According to PBEsol, Sr<sub>2</sub>Cu [I4/mcm] has a lowest zone-center optical phonon frequency (negative if imaginary) of -46.01 1/cm.
At the PBEsol level, a neutral Bi vacancy in KCu2BiCl6 [R-3] (40-atom cell) shows a net spin magnetization integrated over the cell of 3 μ_B and a largest local spin magnetic moment μ<sub>spin</sub> of 0.309 μ_B.
According to r2SCAN, a neutral Zn vacancy in Y3PdZn2 [P4/mmm] (24-atom cell, from the pure elements) has a formation energy E<sub>f</sub> of 1.50 eV.
At the LDA level, Si<sub>Nb</sub><sup>0</sup> in NbNiSi<sub>2</sub> [P4/nmm] (32-atom simulation cell, with respect to the elemental phases) (remark: doubtful: it includes the strain energy of another functional's geometry) shows a formation energy E<sub>f</sub> of 3.97 eV.
At the r2SCAN level, the (1 0 0) face of In<sub>4</sub>GaP<sub>2</sub>As<sub>3</sub> [C2] (9.3 Å thick layer) shows an electron affinity χ of 3.58 eV.
According to rev-vdW-DF2, TiTe [P4/nmm] (remark: doubtful: it relaxed to a cell whose proportions differ from the given one's by over 8%) has a DOS near E<sub>F</sub> (about ±0.4 eV) of 0.800 states/eV per atom.
At the r2SCAN-L level, Co<sub>3</sub>Si [Fm-3m] shows a DOS near E<sub>F</sub> (about ±0.4 eV) of 0.755 states/eV per atom, a spin polarisation near the Fermi level of -44.17 % and a largest local spin magnetic moment μ<sub>spin</sub> of 1.466 μ_B.
According to r2SCAN+SOC, Al<sub>Y</sub><sup>0</sup> in Y<sub>2</sub>Cu<sub>3</sub>Zn<sub>4</sub>Al [P-4m2] (40-atom simulation cell, with respect to the elemental phases) (remark: doubtful: it includes the strain energy of another functional's geometry) has a formation energy E<sub>f</sub> of 2.52 eV.
At the PBEsol level, the (001) surface of Fe5Co6Si [Immm] (5.9 Å film) shows a vacuum work function of 5.06 eV.
According to HSE06, Si<sub>Ge</sub> (8-fold site) in hafnium digermanide [C2/c] (site fraction 1/20) has a DOS near E<sub>F</sub> (about ±0.4 eV) of 0.241 states/eV per atom.
According to PBEsol+DMFT, the (1 0 0) face of FePt<sub>4</sub> [I4/m] (6.1 Å thick layer) has a calculated band gap of 0.00 eV.
At the SCAN level, Cs<sub>2</sub>KRbTeSe<sub>5</sub> [Cm] shows a m<sub>h</sub>* (harmonic average over directions) of 2.181 m_e.
According to LDA, NiPd<sub>3</sub>Cu<sub>2</sub>Sn<sub>2</sub> [Pmmm] (remark: doubtful: it includes the strain energy of another functional's geometry) has a heat of formation of -0.25 eV per atom.
At the r2SCAN level, PdAuIn<sub>2</sub> [P4/mmm] shows a DOS near E<sub>F</sub> (about ±0.2 eV) of 0.256 states/eV per atom and a ⟨v<sub>F</sub>⟩ of 10.22 10⁵ m/s.
According to HSE06, the (1 0 0) face of FrGaP [Immm] (3.9 Å thick layer) has a calculated min. direct gap of 2.179 eV.
At the LDA level, aluminium sulphide [Cmc2<sub>1</sub>] shows a m<sub>h</sub>* (harmonic average over directions) of 0.865 m_e.